- β-Si₃N₄(0001) surface terminated with 6.0 NH₂ and 6.0 NH per nm², band of the rock of CH3 bonded to C (the lower in wavenumber of 2 such; 2 modes per cell) at the reacting site after the step N-H* + Hf(MeCp)2Me(OMe) → N-Hf(MeCp)2(OMe)* + CH4, 1.5 nm² surface cell: r²SCAN+rVV10 (remark: not checked against measurements; the product may have lower forms) out-of-plane IR intensity per cell 0.7 km/mol
- V_O–N complex near the a-Al₂O₃/a-InGa₃Zn₂O₈ interface, distance from interface 1 into the amorphous InGa₃Zn₂O₈: 4.9 Å: HISS (remark: one site in one model; not checked against measurements) binding energy of N relative to a free N atom (positive if bound), charge state +1 before and after binding 3.11 eV, binding energy of N relative to a free N atom (positive if bound), charge state 0 before and after binding 4.04 eV, binding energy of N relative to a free N atom (positive if bound), Fermi level at the CBM of amorphous InGa₃Zn₂O₈ 4.70 eV